| Compound | Case | Method | Remark | ⁷¹Ga quadrupole coupling C_Q (eQV_zz/h) [MHz] |
|---|---|---|---|---|
| amorphous InGaZnO4 (cooled at 270 K/ps) | Ga atom (bonded to 4 O; 3.62 Å from the defect) at an O vacancy holding two H (charge 0; as two H on metals; the missing O was bonded to 2 In and 1 Ga; nearest metals Ga at 1.8 Å, In at 2.3 Å, Zn at 2.8 Å, In at 2.9 Å and Zn at 3.5 Å) | LAK on r²SCAN geometries | such values missed their lab check; a learned potential made the glass; includes a lasting rearrangement of the glass; the sign means little, as η is near 1 | 8.5 |